## bare Ir(111), ordered monolayer of the phosphonic acid C6H2F5O3P (R-PO(OH)2 → RPO3H* + ½ H2, R = pentafluorophenyl), 3.14 molecules per nm², 2 per cell
r2SCAN+rVV10 on rev-vdW-DF2 geometries results
remark: not checked against measurements; a thicker slab probably binds a little more strongly
reaction energy per molecule (from the uncoated surface and the gas, negative if favourable): -1.94 eV

## pristine (100) face of MgO, ordered monolayer of the thiol C18H38S (R-SH → RS* + H*, R = octadecyl, H* on a surface anion), Γ = 4.55 molecules nm⁻², 2/cell
rev-vdW-DF2 results
remark: not checked against measurements; protons moved, so the layer isn't quite the equation's product
reaction energy per molecule (from the uncoated surface and the gas, negative if favourable): -2.00 eV
reaction energy per area (from the uncoated surface and the gas, negative if favourable): -9.1 eV/nm²

## bare Rh(111) surface, ordered monolayer of the phosphonic acid C8H19O3P (R-PO(OH)2 → RPO3H* + ½ H2, R = octyl), Γ = 3.22 molecules nm⁻², 1/cell
BEEF-vdW on rev-vdW-DF2 geometries results
remark: not checked against measurements
reaction energy per molecule (from the uncoated surface and the gas, negative if favourable): -1.55 eV
work function of the uncoated surface: 5.37 eV

## clean rutile TiO₂(110) slab, ordered monolayer of the phosphonic acid C7H9O3P (R-PO(OH)2 → RPO3H* + H*, R = benzyl, H* on a surface anion), Γ = 3.49 molecules nm⁻², 2/cell
BEEF-vdW on rev-vdW-DF2 geometries results
remark: not checked against measurements; sensitive to the slab's thickness; protons moved, so the layer isn't quite the equation's product
reaction energy per molecule (from the uncoated surface and the gas, negative if favourable): -1.93 eV

## clean wurtzite ZnO(101̄0) slab, ordered monolayer of the sulfonic acid C8H18O3S (R-SO3H → RSO3* + H*, R = octyl, H* on a surface anion), Γ = 3.98 molecules nm⁻², 2/cell
BEEF-vdW on rev-vdW-DF2 geometries results
remark: not checked against measurements
reaction energy per molecule (from the uncoated surface and the gas, negative if favourable): -2.84 eV

## Si(111), with one H on each top Si atom, ordered monolayer of the alkene C8H3F5 (Si-H* + R-CH=CH2 → Si-CH2CH2R*, R = pentafluorophenyl), 3.91 molecules per nm², 2 per cell
r2SCAN+rVV10 on rev-vdW-DF2 geometries results
remark: not checked against measurements
reaction energy per molecule (from the uncoated surface and the gas, negative if favourable): -1.96 eV

## bare tetragonal SrTiO3(001), TiO2-ended, ordered monolayer of the thiol C18H38S (R-SH → RS* + H*, R = octadecyl, H* on a surface anion), 3.3 molecules per nm², 1 per cell
r2SCAN+rVV10 on rev-vdW-DF2 geometries results
remark: not checked against measurements
reaction energy per molecule (from the uncoated surface and the gas, negative if favourable): -2.69 eV

## clean β-Ga₂O₃(010) slab, ordered monolayer of the alcohol C10H5F17O (R-OH → RO* + H*, R = 1H,1H,2H,2H-perfluorodecyl, H* on a surface anion), Γ = 1.46 molecules nm⁻², 1/cell
BEEF-vdW on rev-vdW-DF2 geometries results
remark: not checked against measurements; the uncoated surface has a lower, rebuilt form; includes a rearrangement of the surface
reaction energy per molecule (from the uncoated surface and the gas, negative if favourable): -3.04 eV

## pristine (110) face of RuAl, ordered monolayer of the phosphonic acid C8H19O3P (R-PO(OH)2 → RPO3H* + ½ H2, R = octyl), Γ = 3.99 molecules nm⁻², 1/cell
r2SCAN+rVV10 on rev-vdW-DF2 geometries results
remark: not checked against measurements; r2SCAN+rVV10's magnetism here may be an artefact
reaction energy per molecule (from the uncoated surface and the gas, negative if favourable): -2.65 eV
work function of the uncoated surface: 4.80 eV

## pristine (100) face of TiN, ordered monolayer of the amine C10H6F17N (R-NH2 → RNH2*, R = 1H,1H,2H,2H-perfluorodecyl), Γ = 3.74 molecules nm⁻², 2/cell
r2SCAN+rVV10 on rev-vdW-DF2 geometries results
remark: not checked against measurements
reaction energy per molecule (from the uncoated surface and the gas, negative if favourable): -1.78 eV
work function of the uncoated surface: 2.78 eV

## bare Ta(110) surface, ordered monolayer of the phosphonic acid C6H2F5O3P (R-PO(OH)2 → RPO3H* + ½ H2, R = pentafluorophenyl), Γ = 4.35 molecules nm⁻², 2/cell
rev-vdW-DF2 results
remark: not checked against measurements
reaction energy per molecule (from the uncoated surface and the gas, negative if favourable): -3.29 eV
reaction energy per area (from the uncoated surface and the gas, negative if favourable): -14.3 eV/nm²
work function of the uncoated surface: 4.98 eV

## bare Cu(110) surface, ordered monolayer of the thiol C10H5F17S (R-SH → RS* + ½ H2, R = 1H,1H,2H,2H-perfluorodecyl), Γ = 3.19 molecules nm⁻², 2/cell
BEEF-vdW on rev-vdW-DF2 geometries results
remark: not checked against measurements; without the metal adatoms that real thiolates bind; a thicker slab binds a little more weakly
reaction energy per molecule (from the uncoated surface and the gas, negative if favourable): -1.97 eV

## adsorbate-free monoclinic HfO₂(001) surface, ordered monolayer of the carboxylic acid C12H25NO2 (R-COOH → RCOO* + H*, R = 11-aminoundecyl, H* on a surface anion), Γ = 2.53 molecules nm⁻², 2/cell
r2SCAN+rVV10 on rev-vdW-DF2 geometries results
remark: not checked against measurements; the surface may rebuild to a lower form; includes a rearrangement of the surface
reaction energy per molecule (from the uncoated surface and the gas, negative if favourable): -3.77 eV

## bare Nb(110) surface, ordered monolayer of the carboxylic acid C19H38O2 (R-COOH → RCOO* + ½ H2, R = octadecyl), Γ = 5.21 molecules nm⁻², 2/cell
rev-vdW-DF2 results
remark: not checked against measurements; a carboxylate has bent over, and binds through its carbon too
reaction energy per molecule (from the uncoated surface and the gas, negative if favourable): -4.38 eV
reaction energy per area (from the uncoated surface and the gas, negative if favourable): -22.8 eV/nm²

## bare Al(111) surface, ordered monolayer of the amine C8H19N (R-NH2 → RNH2*, R = octyl), Γ = 4.15 molecules nm⁻², 2/cell
BEEF-vdW on rev-vdW-DF2 geometries results
remark: not checked against measurements; a thicker slab binds a little more weakly
reaction energy per molecule (from the uncoated surface and the gas, negative if favourable): -0.93 eV

## bare Re(0001) surface, ordered monolayer of the phosphonic acid C4H11O3P (R-PO(OH)2 → RPO3H* + ½ H2, R = butyl), Γ = 3.81 molecules nm⁻², 1/cell
BEEF-vdW on rev-vdW-DF2 geometries results
remark: not checked against measurements
reaction energy per molecule (from the uncoated surface and the gas, negative if favourable): -1.95 eV
work function of the uncoated surface: 5.24 eV